Relaxed structures from a DFT study of Mg on Al's site in Ga7AlAs8 (F-43m)

They can include metastable forms and reference structures, such as a clean host or a free molecule. Learned potentials proposed many of the starting structures, and made any amorphous part.

A periodic cell (Al3As32Ga28Mg, charge -1), relaxed in r2SCAN:
64
Lattice="0 11.3396 0 -11.3396 0 0 0 0 11.3396" pbc="T T T"
Al -0.003 5.665 0.003
Al -5.669 11.333 0.004
As -7.088 1.406 1.397
As -1.416 1.417 1.417
As -9.93 4.248 1.396
As -4.248 4.252 1.421
As -7.086 7.089 1.421
As -1.403 7.089 1.402
As -9.918 9.919 1.416
As -4.245 9.932 1.402
Ga -8.5 0.001 2.835
Ga -2.836 0.002 2.835
Ga -11.334 2.836 2.835
Ga -5.692 2.825 2.82
Ga -8.51 5.642 2.82
Ga -2.829 5.701 2.829
Ga -11.334 8.499 2.835
Ga -5.634 8.506 2.827
As -7.123 4.213 4.195
As -1.421 4.251 4.248
As -4.221 7.115 4.22
As -7.084 9.913 4.247
As -1.403 9.932 4.244
As -9.94 1.395 4.254
As -4.254 1.421 4.254
As -9.913 7.082 4.253
Ga -8.505 2.831 5.627
Ga -2.828 8.507 5.632
Ga -2.821 2.824 5.692
Mg -5.68 5.656 5.68
Ga 0 5.669 5.669
Ga -8.511 8.514 5.692
Ga -5.669 11.335 5.669
Al -0.004 11.332 5.669
As -7.08 1.433 7.079
As -1.397 1.406 7.087
As -4.196 4.212 7.123
As -9.903 4.256 7.079
As -7.124 7.14 7.122
As -1.422 7.089 7.086
As -9.931 9.94 7.087
As -4.246 9.912 7.084
Ga -8.494 0.009 8.493
Ga -2.836 0.002 8.499
Ga -11.326 2.842 8.494
Ga -5.63 2.831 8.505
Ga -2.821 5.643 8.51
Ga -8.506 5.707 8.504
Ga -11.334 8.501 8.5
Ga -5.693 8.515 8.509
As -9.92 1.415 9.918
As -4.255 1.396 9.939
As -1.398 4.249 9.93
As -7.08 4.256 9.903
As -9.94 7.081 9.939
As -4.253 7.083 9.912
As -7.087 9.94 9.93
As -1.417 9.92 9.917
Ga -8.495 2.841 11.325
Ga -2.835 2.836 11.334
Ga -5.669 5.669 11.338
Ga -8.501 8.501 11.332
Ga -2.835 8.499 11.333
Ga -11.338 11.338 11.337

A periodic cell (Al7As64Ga56Mg, charge -1), relaxed in r2SCAN:
128
Lattice="-11.3396 0 11.3396 0 11.3396 11.3396 -11.3396 11.3396 0" pbc="T T T"
As -1.417 1.419 1.416
As -4.249 4.252 1.412
As -7.087 7.089 1.411
As -9.921 9.923 1.417
Ga -5.667 2.835 2.833
Ga -8.504 5.672 2.833
As -1.412 4.252 4.249
As -7.088 9.927 4.249
As -4.251 1.414 4.251
As -7.086 4.254 4.252
As -9.926 7.089 4.251
As -4.253 7.087 4.253
As -12.742 9.938 4.253
As -9.936 12.744 4.255
Ga -8.504 2.834 5.67
Ga -2.833 2.835 5.667
Al -5.668 5.67 5.668
Ga -8.504 8.506 5.667
Al -11.339 11.339 5.67
As -7.086 1.413 7.086
As -9.925 4.251 7.087
As -4.252 4.254 7.085
As -12.765 7.086 7.085
As -7.084 7.086 7.084
As -1.411 7.089 7.087
As -15.591 9.912 7.085
As -9.921 9.922 7.085
As -4.249 9.927 7.088
As -12.756 12.757 7.084
As -7.085 12.766 7.085
As -9.911 15.593 7.085
Ga -5.67 2.835 8.504
Ga -8.504 5.669 8.504
Ga -2.833 5.672 8.504
Ga -11.341 8.499 8.497
Ga -5.667 8.505 8.504
Ga -14.179 11.337 8.497
Ga -8.498 11.342 8.497
Ga -11.336 14.18 8.498
As -9.922 1.419 9.921
As -12.742 4.257 9.935
As -7.087 4.252 9.925
As -15.592 7.086 9.91
As -9.921 7.087 9.921
As -4.251 7.088 9.926
As -18.424 9.937 9.934
As -12.758 9.92 9.92
As -7.086 9.922 9.921
As -1.417 9.923 9.92
As -4.256 12.744 9.935
As -15.592 12.757 9.921
As -9.92 12.758 9.92
As -12.757 15.593 9.92
As -7.085 15.593 9.911
As -9.936 18.425 9.935
Ga -11.339 0.001 11.338
Al -11.338 5.672 11.338
Ga -14.18 8.498 11.335
Ga -8.497 8.499 11.341
Al -17.007 11.339 11.337
Ga -11.338 11.339 11.338
Al -5.67 11.339 11.338
Ga -19.847 14.171 11.344
Ga -14.178 14.18 11.34
Ga -8.498 14.181 11.336
Ga -17.008 17.009 11.348
Al -11.338 17.008 11.338
Ga -14.17 19.848 11.344
As -9.935 4.256 12.741
As -4.253 9.938 12.742
As -18.421 12.743 12.74
As -12.741 18.424 12.741
As -12.755 7.087 12.755
As -7.084 7.086 12.765
As -15.591 9.922 12.755
As -9.92 9.921 12.758
As -12.757 12.758 12.757
As -7.085 12.757 12.756
As -15.591 15.592 12.766
As -9.921 15.593 12.756
Ga -14.173 5.67 14.172
Ga -17.009 8.506 14.172
Ga -11.335 8.498 14.18
Ga -19.846 11.347 14.169
Ga -14.179 11.342 14.179
Ga -8.497 11.337 14.179
Ga -22.672 14.172 14.169
Ga -17.039 14.171 14.17
Ga -11.34 14.18 14.178
Ga -19.846 16.978 14.169
Ga -14.169 17.042 14.169
Ga -16.976 19.849 14.168
Ga -11.344 19.848 14.17
Ga -14.17 22.675 14.17
As -18.466 15.552 15.55
As -15.549 18.47 15.549
As -9.911 7.086 15.592
As -12.756 9.922 15.591
As -7.085 9.911 15.591
As -15.592 12.767 15.591
As -9.921 12.757 15.592
As -12.766 15.593 15.591
Ga -14.172 8.506 17.009
Ga -17.008 11.349 17.007
Al -11.338 11.339 17.006
Ga -19.846 14.171 16.977
Ga -14.17 14.171 17.039
Ga -22.668 17.009 17.008
Mg -17.009 17.014 17.008
Ga -11.348 17.009 17.008
Ga -19.848 19.849 17.039
Ga -14.168 19.849 16.976
Ga -17.008 22.668 17.008
As -9.935 9.937 18.424
As -12.741 12.743 18.421
As -15.55 15.552 18.465
As -18.468 18.47 18.468
Ga -14.17 11.348 19.846
Ga -16.977 14.171 19.845
Ga -11.345 14.172 19.846
Ga -19.847 17.041 19.847
Ga -14.17 16.978 19.845
Ga -22.672 19.849 19.846
Ga -17.039 19.849 19.848
Ga -19.847 22.675 19.846
Ga -14.17 14.172 22.671
Ga -17.008 17.009 22.668
Ga -19.846 19.848 22.672

A periodic cell (Al3As32Ga28Mg, charge -1), relaxed in HSE06:
64
Lattice="0 11.3396 0 -11.3396 0 0 0 0 11.3396" pbc="T T T"
Al -0.003 5.665 0.003
Al -5.669 11.333 0.004
As -7.088 1.406 1.397
As -1.416 1.417 1.417
As -9.93 4.248 1.396
As -4.248 4.252 1.421
As -7.086 7.089 1.421
As -1.403 7.089 1.402
As -9.918 9.919 1.416
As -4.245 9.932 1.402
Ga -8.5 0.001 2.835
Ga -2.836 0.002 2.835
Ga -11.334 2.836 2.835
Ga -5.692 2.825 2.82
Ga -8.51 5.642 2.82
Ga -2.829 5.701 2.829
Ga -11.334 8.499 2.835
Ga -5.634 8.506 2.827
As -7.123 4.213 4.195
As -1.421 4.251 4.248
As -4.221 7.115 4.22
As -7.084 9.913 4.247
As -1.403 9.932 4.244
As -9.94 1.395 4.254
As -4.254 1.421 4.254
As -9.913 7.082 4.253
Ga -8.505 2.831 5.627
Ga -2.828 8.507 5.632
Ga -2.821 2.824 5.692
Mg -5.68 5.656 5.68
Ga 0 5.669 5.669
Ga -8.511 8.514 5.692
Ga -5.669 11.335 5.669
Al -0.004 11.332 5.669
As -7.08 1.433 7.079
As -1.397 1.406 7.087
As -4.196 4.212 7.123
As -9.903 4.256 7.079
As -7.124 7.14 7.122
As -1.422 7.089 7.086
As -9.931 9.94 7.087
As -4.246 9.912 7.084
Ga -8.494 0.009 8.493
Ga -2.836 0.002 8.499
Ga -11.326 2.842 8.494
Ga -5.63 2.831 8.505
Ga -2.821 5.643 8.51
Ga -8.506 5.707 8.504
Ga -11.334 8.501 8.5
Ga -5.693 8.515 8.509
As -9.92 1.415 9.918
As -4.255 1.396 9.939
As -1.398 4.249 9.93
As -7.08 4.256 9.903
As -9.94 7.081 9.939
As -4.253 7.083 9.912
As -7.087 9.94 9.93
As -1.417 9.92 9.917
Ga -8.495 2.841 11.325
Ga -2.835 2.836 11.334
Ga -5.669 5.669 11.338
Ga -8.501 8.501 11.332
Ga -2.835 8.499 11.333
Ga -11.338 11.338 11.337

A periodic cell (Al3As32Ga28Mg, net moment 1 μB), relaxed in HSE06:
64
Lattice="0 11.3396 0 -11.3396 0 0 0 0 11.3396" pbc="T T T"
Ga -11.331 0.004 -0.001
Al -0.004 5.673 0.006
Al -5.662 11.332 0.006
As -7.091 1.405 1.397
As -1.418 1.416 1.415
As -9.931 4.245 1.398
As -4.248 4.253 1.416
As -7.085 7.09 1.418
As -1.409 7.089 1.404
As -9.918 9.917 1.415
As -4.245 9.927 1.404
Ga -8.494 0.005 2.837
Ga -2.832 0.003 2.835
Ga -11.33 2.841 2.838
Ga -5.673 2.828 2.82
Ga -8.508 5.662 2.821
Ga -2.826 5.705 2.832
Ga -11.334 8.504 2.834
Ga -5.63 8.509 2.832
As -9.944 1.391 4.248
As -7.142 4.193 4.182
As -1.425 4.249 4.247
As -4.229 7.107 4.222
As -7.087 9.909 4.246
As -1.408 9.928 4.24
As -4.254 1.416 4.254
As -9.92 7.083 4.253
Ga -8.508 2.827 5.638
Ga -2.827 8.508 5.632
Ga -5.667 -0.001 5.671
Ga -2.814 2.826 5.694
Ga -11.335 5.67 5.671
Mg -5.685 5.652 5.679
Ga -8.511 8.522 5.694
Al -0.006 11.332 5.669
As -7.083 1.427 7.08
As -1.398 1.403 7.088
As -4.201 4.203 7.121
As -9.907 4.253 7.08
As -7.133 7.136 7.122
As -1.423 7.088 7.082
As -9.935 9.939 7.088
As -4.247 9.911 7.081
Ga -8.493 0.01 8.497
Ga -2.83 0.007 8.501
Ga -11.325 2.844 8.496
Ga -5.629 2.831 8.508
Ga -8.504 5.707 8.509
Ga -2.819 5.653 8.506
Ga -11.329 8.506 8.502
Ga -5.682 8.516 8.506
As -9.92 1.416 9.917
As -4.256 1.394 9.938
As -1.403 4.246 9.924
As -7.082 4.253 9.9
As -9.943 7.079 9.938
As -4.257 7.079 9.909
As -7.089 9.934 9.925
As -1.419 9.917 9.916
Ga -8.49 2.847 11.328
Ga -2.831 2.84 11.334
Ga -5.668 5.671 11.337
Ga -8.496 8.505 11.332
Ga -2.833 8.502 11.334

A periodic cell (Al3As32Ga28Mg, charge -1), relaxed in DD-RSH-CAM:
64
Lattice="0 11.3396 0 -11.3396 0 0 0 0 11.3396" pbc="T T T"
Al -0.002 5.666 0.002
Al -5.669 11.333 0.003
As -7.083 1.399 1.392
As -1.416 1.417 1.416
As -9.936 4.252 1.392
As -4.248 4.252 1.42
As -7.085 7.089 1.42
As -1.399 7.082 1.398
As -9.918 9.92 1.416
As -4.251 9.937 1.398
Ga -8.5 0.001 2.836
Ga -2.836 0.001 2.835
Ga -11.334 2.835 2.836
Ga -5.693 2.825 2.82
Ga -8.51 5.641 2.82
Ga -2.83 5.701 2.83
Ga -11.335 8.499 2.835
Ga -5.634 8.505 2.828
As -7.118 4.217 4.202
As -1.421 4.252 4.248
As -4.225 7.112 4.224
As -7.083 9.913 4.247
As -1.398 9.937 4.25
As -9.943 1.392 4.258
As -4.253 1.422 4.252
As -9.911 7.083 4.251
Ga -8.506 2.83 5.628
Ga -2.829 8.506 5.633
Ga -2.821 2.825 5.692
Mg -5.68 5.656 5.68
Ga 0 5.669 5.669
Ga -8.511 8.515 5.692
Ga -5.668 11.335 5.669
Al -0.004 11.333 5.668
As -7.08 1.433 7.078
As -1.393 1.399 7.082
As -4.202 4.216 7.118
As -9.903 4.256 7.078
As -7.119 7.134 7.118
As -1.422 7.089 7.085
As -9.937 9.944 7.082
As -4.246 9.913 7.084
Ga -8.494 0.008 8.493
Ga -2.837 0.002 8.5
Ga -11.328 2.842 8.494
Ga -5.63 2.83 8.505
Ga -2.821 5.642 8.509
Ga -8.506 5.706 8.505
Ga -11.334 8.501 8.501
Ga -5.694 8.515 8.509
As -9.919 1.417 9.917
As -4.259 1.393 9.943
As -7.079 4.256 9.903
As -1.393 4.253 9.936
As -9.943 7.078 9.942
As -4.252 7.084 9.91
As -7.083 9.944 9.936
As -1.416 9.92 9.917
Ga -8.495 2.841 11.326
Ga -2.836 2.835 11.334
Ga -5.668 5.669 11.338
Ga -8.501 8.501 11.333
Ga -2.835 8.499 11.334
Ga -11.338 11.338 11.337

A periodic cell (Al3As32Ga28Mg, net moment 1 μB), relaxed in DD-RSH-CAM:
64
Lattice="0 11.3396 0 -11.3396 0 0 0 0 11.3396" pbc="T T T"
Ga -11.331 0.004 -0.001
Al -0.004 5.673 0.005
Al -5.661 11.332 0.005
As -7.086 1.398 1.392
As -1.417 1.416 1.414
As -9.938 4.249 1.394
As -4.248 4.253 1.415
As -7.085 7.09 1.417
As -1.405 7.083 1.399
As -9.918 9.917 1.415
As -4.251 9.931 1.4
Ga -8.494 0.004 2.838
Ga -2.832 0.002 2.835
Ga -11.331 2.841 2.839
Ga -5.674 2.828 2.82
Ga -8.508 5.661 2.821
Ga -2.827 5.704 2.833
Ga -11.335 8.505 2.834
Ga -5.63 8.508 2.833
As -7.137 4.198 4.188
As -1.424 4.25 4.247
As -4.232 7.103 4.225
As -7.086 9.91 4.246
As -1.403 9.933 4.247
As -9.947 1.388 4.252
As -4.253 1.417 4.252
As -9.919 7.085 4.251
Ga -8.508 2.826 5.639
Ga -2.828 8.507 5.633
Ga -5.666 -0.001 5.67
Ga -2.814 2.826 5.694
Ga -11.335 5.67 5.67
Mg -5.684 5.652 5.679
Ga -8.51 8.522 5.695
Al -0.005 11.332 5.669
As -7.082 1.427 7.08
As -1.394 1.397 7.083
As -4.207 4.207 7.116
As -9.907 4.253 7.079
As -7.129 7.13 7.117
As -1.423 7.088 7.081
As -9.941 9.944 7.083
As -4.247 9.912 7.08
Ga -8.493 0.009 8.496
Ga -2.831 0.006 8.502
Ga -11.327 2.844 8.496
Ga -5.629 2.83 8.509
Ga -8.505 5.706 8.509
Ga -2.819 5.652 8.506
Ga -11.329 8.505 8.503
Ga -5.683 8.516 8.506
As -9.919 1.417 9.916
As -4.259 1.39 9.941
As -7.082 4.254 9.9
As -1.398 4.251 9.931
As -9.946 7.076 9.941
As -4.255 7.08 9.908
As -7.084 9.938 9.931
As -1.418 9.918 9.916
Ga -8.489 2.847 11.329
Ga -2.832 2.839 11.334
Ga -5.668 5.671 11.338
Ga -8.497 8.504 11.332
Ga -2.833 8.503 11.335
